{"formula": "orthorhombic barium metatitanate (BaTiO3)", "sg": "Cmc2_1, orthorhombic", "xc": "r2SCAN+U", "density [g/cm³]": 4.10, "measured": "BaTiO3 (P4mm): density = 5.9 g/cm³"}
{"formula": "NaTl-type LiCd", "xc": "DFT (r2SCAN)", "density [g/cm³]": 5.34, "cohesive energy [eV/atom]": 1.59, "states at Fermi level [per eV per atom]": 0.31}
{"formula": "monoclinic TaI4Br", "sg": "C2/c, monoclinic", "xc": "r2SCAN+D4", "density [g/cm³]": 5.13, "energy above competing phases [meV/atom]": 33}
{"formula": "orthorhombic gold sesquioxide (Au2O3)", "sg": "Fdd2, orthorhombic", "xc": "DFT (r2SCAN)", "density [g/cm³]": 11.08, "energy above competing phases [meV/atom]": -46, "cohesive energy [eV/atom]": 3.22, "measured": "density = 11.33 g/cm³"}
{"formula": "monoclinic NiVO(PO4)", "sg": "C2/c, monoclinic", "xc": "DFT (r2SCAN)", "density [g/cm³]": 4.23, "cohesive energy [eV/atom]": 5.59}
{"formula": "triclinic V5O6", "sg": "P-1, triclinic", "xc": "r2SCAN+U", "density [g/cm³]": 5.14, "energy above competing phases [meV/atom]": -7}
{"formula": "Lu2CTe", "sg": "P-3m1", "xc": "r2SCAN+rVV10", "density [g/cm³]": 9.98, "cohesive energy [eV/atom]": 5.78, "states at Fermi level [per eV per atom]": 0.168}
{"formula": "orthorhombic ReRuSiP", "sg": "Pmc2_1, orthorhombic", "xc": "DFT (r2SCAN)", "density [g/cm³]": 10.58, "cohesive energy [eV/atom]": 5.92, "states at Fermi level [per eV per atom]": 0.534}
{"formula": "orthorhombic Cs7PdP", "sg": "Cmcm, orthorhombic", "xc": "DFT (r2SCAN)", "density [g/cm³]": 2.29, "cohesive energy [eV/atom]": 1.50, "states at Fermi level [per eV per atom]": 0.891}
{"formula": "monoclinic SrCaCu4S4", "sg": "P2/m, monoclinic", "xc": "r2SCAN+rVV10", "density [g/cm³]": 4.82, "energy above competing phases [meV/atom]": 33, "cohesive energy [eV/atom]": 4.39}
{"formula": "cubic Y4Rh7Ge6", "sg": "Im-3m, cubic", "xc": "DFT (r2SCAN)", "density [g/cm³]": 8.60, "energy above competing phases [meV/atom]": -33, "cohesive energy [eV/atom]": 5.58, "states at Fermi level [per eV per atom]": 0.51}
{"formula": "orthorhombic strontium magnesium tetrafluoride (SrMgF4)", "sg": "Cmc2_1, orthorhombic", "xc": "r2SCAN+rVV10", "density [g/cm³]": 3.98, "energy above competing phases [meV/atom]": 16, "cohesive energy [eV/atom]": 5.28, "measured": "SrMgF4 (Cmcm): density = 3.9 g/cm³ (X-ray density, X-ray powder diffraction)"}